Computed values

Formula  System  Theory  C rise (t = 3.43 fs) [Å]  C rise (t = 6.77 fs) [Å]  C rise (t = 10.79 fs) [Å]  C rise (t = 14.86 fs) [Å]  C rise (t = 20.75 fs) [Å]  C rise (t = 27.84 fs) [Å]
free-standing single-layer graphene  recoil ejection of C from the surface, kick 25° from the outward normal at a random open azimuth to the outermost C atom with 3 C-C bonds to the surface, 3.91 nm² cell at 0 K, single trajectory after a 22.07 eV recoil  r2SCAN molecular dynamics  0.57  1.08  1.58  2.01  2.52  3.02